Simulation summary

Fe₈In in I4/mmm, #139 by PET-OMat-S (machine-learned potential) => wavenumber of the lowest-lying optical phonon at the Brillouin zone centre (negative if imaginary) 94.08 cm-1